Computed values

tetragonal CuGaRbN₂ [P-4m2], +3% uniaxial strain along [001]
functional: PET-OMat-S (machine-learned potential)
volume: 18.1 Å³/atom

HfSiC2 [P3m1], on the lattice of TiSiC2
functional: DFT-PBE
mean distance to the nearest neighbour: 1.926 Å
mean distance from the Hf site to its 4 nearest neighbours: 2.057 Å